First-principles data

Formula; Space group; System; Method; Remark; Result
an O vacancy near the interface of amorphous SiO2 on amorphous InGaZnO4 (model 2); -; 2.3 Å into the amorphous InGaZnO4 from interface 1, at a site bonded to 1 Ga + 1 In + 1 Zn, Fermi level at the VBM of amorphous InGaZnO4, against O2 molecules; HISS; "one site in one model; not checked against measurements"; defect formation energy in charge state +1 2.02 eV
amorphous multicomponent oxide with In, Ga and Zn cations in a mole ratio of 10:1:1; -; "In atom (with a share of the trapped electrons; neighbours O at 2.10, 2.13, 2.16 and 2.35 Å; nearest metal In at 2.83 Å; 3.87 Å from the defect) at interstitial H (charge -1; as a hydroxyl; nearest metals Ga at 2.4 Å, In at 2.8 Å, In at 3.0 Å, In at 3.1 Å and In at 3.1 Å)"; r2SCAN ΔSCF; "not checked against measurements; a learned potential made the glass; metals trap two of the electrons, and in HSE06 such forms are almost never as stable as charge +1; includes a lasting rearrangement of the glass; without the cell's charged background, about 0.2 eV higher per unit of positive charge"; ΔEB(In 3d) with respect to the pristine-film In average -0.12 eV
the gas-phase dissociative ionization e⁻ + Ir(CO)(PH3) → Ir(CO)⁺ + PH3 + 2 e⁻; -; -; ωB97M-V//ωB97X-D3(BJ); not checked against measurements; 0 K thermochemical limit for the reaction 10.18 eV
GaN; -; Cl-on-N substitution, defect charge +2, concentration 1e20 cm⁻³, carrier-phonon scattering not included; r2SCAN + T-matrix and Boltzmann transport; this method missed its lab check on dopants that give free carriers; "mean phonon-defect scattering rate at 1 THz (mass perturbation only) 0.0042 ns⁻¹; mean phonon-defect scattering rate at 1.5 THz (mass perturbation only) 0.022 ns⁻¹; mean phonon-defect scattering rate at 2 THz (mass perturbation only) 0.069 ns⁻¹; mean phonon-defect scattering rate at 3 THz (mass perturbation only) 0.39 ns⁻¹; mean phonon-defect scattering rate at 4 THz (mass perturbation only) 1.7 ns⁻¹; mean phonon-defect scattering rate at 6 THz (mass perturbation only) 1.9 ns⁻¹"
ordered Hf0.5Zr0.5O2; P-1, triclinic; In-on-Hf substitution, ordered alloy; DD-RSH-CAM; -; "minimum In–O interatomic distance in charge state +3 2.11 Å; In dopant offset from the lattice site at q = +3 0.32 Å; minimum In–O interatomic distance in charge state +2 2.06 Å; In dopant offset from the lattice site at q = +2 0.31 Å; minimum In–O interatomic distance in charge state +1 2.08 Å; In dopant offset from the lattice site at q = +1 0.23 Å"
a bilayer of MoSSe (Se-Mo-S from the bottom) on MoSe2 in AbA BaB stacking; -; sites lettered from the bottom, anions in capitals, strained to a common lattice; r2SCAN+rVV10; not checked against measurements; "perpendicular distance between facing atomic planes of neighbouring layers 3.271 Å; change in electrostatic potential from the bottom vacuum to the top vacuum -731.3 mV; interlayer shear mode frequency in the rigid-layer approximation 18.1 cm⁻¹; interlayer breathing frequency ωLB in the rigid-layer model 31.2 cm⁻¹; electron transfer between the layers (positive when the upper layer gains electrons) -0.01 ×10¹² cm⁻²"
low-density a-InGaZnO4 model with ρ = 4.75 g·cm⁻³; -; "O atom (bonded to 1 In and 2 Ga; 3.60 Å from the defect) at an O vacancy (charge 0; the missing O was bonded to 1 In, 1 Ga and 1 Zn; nearest metals In at 1.6 Å, Ga at 1.7 Å, Zn at 1.8 Å, In at 3.7 Å and Zn at 4.0 Å)"; DFT (r2SCAN); "not checked against measurements; a learned potential made the glass; with the core hole its sign may differ"; "initial-state O 1s core-level binding energy shift relative to the O average in the defect-free film -0.04 eV; initial-state chemical shift of the O 1s XPS binding energy from the same atom's defect-free value -0.12 eV"
vacancy-compensated Sr-doped Pca2₁ HfO2, Sr on 3.12% of cation sites and vacancies on 1.56% of O sites; -; film orientation (111), -2% biaxial strain, Hf31SrO63 simulation cell, one quasi-random structure; r2SCAN+rVV10; not checked against measurements; "average clamped static dielectric constant 20.1; clamped out-of-plane dielectric constant of the film (static) 21.7; mean optical dielectric constant 4.70; static dielectric constant along the long a axis at fixed strain 18.0; clamped static relative permittivity along b 20.8; εc at fixed strain (static, polar axis) 21.5"
non-crystalline SiO2 with 4.1 surface OH groups per square nanometer; -; reaction O-H* + AlMe2(OiPr) → O-AlMe2* + iPrOH (AlMe2(OiPr) = isopropoxodimethylaluminium), supercell area 1.45 nm², p_gas = 10 Pa; transition-state theory on r2SCAN+rVV10; "not checked against measurements; an upper limit; one patch of a glass that a learned potential made; the slab has a lower form"; "−kB d ln k_des/d(1/T) of the gaseous product at 250 °C 0.82 eV; log10 of the pre-exponential of the product desorption step in s⁻¹ at 250 °C 17.0; log10 of the desorption rate constant of the gaseous product in s⁻¹ at 250 °C 9.1"
SiH2(NHtBu)2 adsorbed on β-Si3N4(0001) with 6.0 OH and 6.0 NH per nm²; -; molecular adsorbate, areal density 0.67 nm⁻²; r2SCAN+rVV10; the surface is metastable, as it has a lower form; "smallest H-acceptor separation among surface-donated O-H···N hydrogen bonds 1.72 Å; largest-magnitude change in Si-N bond length on adsorption (signed) 0.042 Å; largest-magnitude change in C-N bond length on adsorption (signed) 0.023 Å"
amorphous multicomponent oxide with In, Ga and Zn cations in a mole ratio of 3:1:2; -; "Zn atom (bonded to 4 O; to 5 O without the defect; 2.20 Å from the defect) at an O vacancy (charge +2; the missing O was bonded to 1 In and 3 Zn; nearest metals Zn at 2.2 Å, In at 2.3 Å, Zn at 2.5 Å, Zn at 2.5 Å and Zn at 3.4 Å)"; LAK on r2SCAN geometries; "such values missed their lab check; a learned potential made the glass"; zinc-67 quadrupolar coupling C_Q 25.9 MHz
the gas-phase dissociation GaHFCl⁻ → GaHF⁻ + Cl; -; -; ωB97M-V//ωB97X-D3(BJ); not checked against measurements; energy of dissociation at 0 K 3.72 eV